Q: What does r2SCAN+rVV10 give for a BN/ZrSSe heterobilayer?
A: The binding energy Eb is 15.0 meV/Å², the d_int is 3.43 angstrom and the interface dipole (ID) is -0.178 eV.

Q: What does HSE06+SOC give for the Al0.4375Ga0.5625As/MgS0.5625Se0.4375 interface, strained to In0.6875Al0.3125P (110)?
A: The valence band step from MgS0.5625Se0.4375 to Al0.4375Ga0.5625As is 2.15 eV, the computed band gap Eg of Al0.4375Ga0.5625As is 1.59 eV and the computed band gap Eg of MgS0.5625Se0.4375 is 3.90 eV.

Task: estimate the r2SCAN+rVV10 with HSE06 band edges result for IrTe2/single-layer GeS (remark: this method failed a lab check: a barrier's change between two contacts, against spectra).
Answer: Ec − EF at the interface 1.67 eV and EF − Ev at the interface 0.728 eV

Q: What does r2SCAN+rVV10 with HSE06 band edges give for a Ta4AlC3(0001)/SnS2(0001) stack (remark: this method failed a lab check: a barrier's change between two metals on one substrate)?
A: The Ec − EF at the interface is 0.587 eV and the EF − Ev at the interface is 1.70 eV.

Task: estimate the r2SCAN+rVV10 result for P63/mmc Ti2AlN(0001) on Im-3m W(110), fit 4.
Answer: ideal work of separation 6.04 J/m2, minimum interfacial distance 2.70 angstrom and contact potential difference V_CPD -0.0560 eV

Q: What does r2SCAN+rVV10 give for Immm RbO(001) on I4/mmm K2MgH4(001)?
A: The ideal work of separation is 0.129 J/m2, the minimum interfacial distance is 2.83 angstrom and the dipole-induced potential shift at the interface is 0.319 eV.

Task: estimate the r2SCAN+rVV10 result for a PtTeS/HfSeS heterobilayer.
Answer: binding energy Eb 14.3 meV/Å², d_int 3.28 angstrom and interface dipole (ID) 0.0920 eV

Q: What does r2SCAN+rVV10 give for PtSi(101) on top of InGaAs2(112) [zincblende (110)]?
A: The minimum interfacial distance is 2.39 angstrom and the dipole-induced potential shift at the interface is 0.583 eV.

Q: What does r2SCAN with hybrid band edges give for a GaN channel with an a-Al0.9Ho0.1O1.5 dielectric (remark: a learned potential made the glass; this method failed a lab check: barrier for electrons; 4f levels left out)?
A: The conduction band offset (Al0.9Ho0.1O1.5 relative to GaN) is 2.44 eV.

Task: estimate the r2SCAN+rVV10 result for Fe3C(010) on top of rhombohedral Al2O3(01-12) (remark: this method failed a lab check: work of separation).
Answer: ideal work of separation 2.12 J/m2

Q: What does r2SCAN+rVV10 with HSE06 band edges give for the CaP(10-10)/AlP(110) interface?
A: The valence band step from AlP to CaP is 1.45 eV and the conduction band step from AlP to CaP is 0.214 eV.

Task: estimate the r2SCAN+rVV10 result for ScAl3(111) on top of Pt2Ge(11-21).
Answer: ideal work of separation 3.36 J/m2, minimum interfacial distance 2.42 angstrom and contact potential difference V_CPD -0.877 eV